First-principles data

Compound  Space group  System  Functional  Remark  Result
NaAgAl2Se4  No. 82  -  DFT (LDA)  -  K0 51 GPa
(010)-oriented ordered K0.5Li0.5Br surface  No. 63  14.5 Å slab  DFT-PBEsol  -  EA 2.55 eV
orthorhombic TlO4Cl  Pnma  (010) surface, 8.6 Å film  HISS  -  EA 2.36 eV
Li5CuO4  C2/m  (100) surface, 8.9 Å film  WC  -  calculated band-gap energy 0.97 eV
Mn8N  No. 225  O_{N} center, site fraction 1/4  DFT-r2SCAN  doubtful: the cells may be in different spin or electronic states, so their differences needn't come from the stated change  lattice parameter along the a axis 7.492 Å; mean dopant-site bond length (CN = 6) 1.977 Å; relative change in volume per atom -9.649 %
(100)-oriented Rh4Ni5 surface  No. 139  11.6 Å slab  DFT-r2SCAN  -  net magnetic moment μ 0.95 Bohr magnetons per atom
Pd3NiGa4  R3  -  PET-OMat-S (machine-learned potential)  -  modulus of rigidity (Hill average) 52.69 GPa; isotropic Young's modulus in the Voigt–Reuss–Hill (VRH) scheme 139.5 GPa; C11 206.0 GPa; C12 101.1 GPa; C13 92.68 GPa; C33 202.0 GPa
CuAlSTe  No. 9  As_{Te} center, site fraction 1/10  DD-RSH-CAM  doubtful: a hybrid seldom loses a moment, so this one has probably kept a false state from its start  calculated largest energy gap near the Fermi level 2.400 eV; calculated highest occupied to lowest unoccupied eigenvalue gap 0.000 eV; total spin moment per cell 0.000 μB; maximum local spin moment 0.000 μB
In4AgAu7Bi2Sb2  Cm  -  PET-OMAD-S (machine-learned potential)  -  volume per atom 21.7 Å3/atom
(11-20)-oriented Ti2AgCu3 surface  No. 156  4.0 Å slab  DFT-HSE06  -  average DOS within approximately ±0.2 eV of the Fermi level 0.558 states/eV per atom
CuSbSe  No. 62  V_{Sb}^0 center, 24-atom simulation cell, with respect to the elemental phases  DFT-r2SCAN  doubtful  defect formation enthalpy ΔHf 1.19 eV
plutonium(III) hydride  No. 164  Y_{Pu} center, site fraction 1/12  DFT-r2SCAN  -  average DOS within approximately ±0.4 eV of the Fermi level 0.250 states/eV per atom; spin polarization P close to the Fermi level 7.41 %; total spin moment per cell 4.996 μB; maximum local spin moment 4.883 μB
(10-11)-oriented Ir3Sn4 surface  No. 166  3.6 Å slab  DFT-r2SCAN  -  surface energy γ 1.09 J m⁻²
melilite-type Ca2CoSi2O7  -  Y_{Ca} center, site fraction 1/8  DFT-r2SCAN  -  lattice parameter along the a axis 7.839 Å; c-axis lattice parameter 4.977 Å; mean dopant-site bond length (CN = 8) 2.451 Å; relative change in volume per atom 0.064 %
(100)-oriented ordered In0.5Al0.5Se surface  No. 140  8.1 Å slab  DFT-r2SCAN  -  vacuum work function 5.18 eV
Ta3MoAs3P  No. 8  -  DFT-r2SCAN  -  volume per atom 16.6 Å3/atom